First-principles data

- double perovskite Ba2YbRuO6: DFT-r2SCAN magnetic moment 0.00 μB/atom
- orthorhombic Fe3Ni3Pd2 (Pmmm): DFT-r2SCAN magnetic moment 1.53 μB/atom
- orthorhombic Y4Ga3Al (Pmm2): DFT-r2SCAN magnetic moment 0.13 μB/atom
- orthorhombic La4SnBiN (Cmcm): r2SCAN+rVV10 magnetic moment 0.19 μB/atom
- C6H14CuN2O5 (C2/c): r2SCAN+rVV10 magnetic moment 0.00 μB/atom
- K3Cu2MnBr9 (P-3m1): r2SCAN+U+rVV10 magnetic moment 0.00 μB/atom
- monoclinic CsMnMo2O8 (C2/m): r2SCAN+U magnetic moment 0.00 μB/atom
- tetragonal La8Si5Sb (I-4): DFT-r2SCAN magnetic moment 0.00 μB/atom
- orthorhombic In10RhS10 (Pbam): r2SCAN+rVV10 magnetic moment 0.05 μB/atom
- orthorhombic V6MnGa (Amm2): DFT-r2SCAN magnetic moment 0.01 μB/atom
- Gd3Ni6Si2 (Im-3m): DFT-r2SCAN magnetic moment 0.00 μB/atom
- MnAu5Zn (P4/mmm): DFT-r2SCAN magnetic moment 0.00 μB/atom
- cubic YFe4Sb12 (Im-3): DFT-r2SCAN magnetic moment 0.00 μB/atom
- rhombohedral SrPa(BO3)2 (R-3): DFT-r2SCAN magnetic moment 0.10 μB/atom
- tetragonal Ca2CoNi3Ge4 (P-4m2): DFT-r2SCAN magnetic moment 0.00 μB/atom
- Mg2Sc3CrS8 (R-3m): DFT-r2SCAN magnetic moment 0.00 μB/atom